First-principles data

According to r2SCAN+rVV10, the reaction acetone → C3H5O* + H* (as an enolate) on a-HfO2 with a surface OH coverage of 6.7 per nm² (simulation cell cross-section 1.19 nm²) (remark: one patch of a glass that a learned potential made) has a QTAIM charge of the reacting Hf atom at the transition state of 2.74 e, a QTAIM charge of the reacting C atom at the transition state of -0.21 e and a QTAIM charge of the reacting H atom at the transition state of 0.48 e.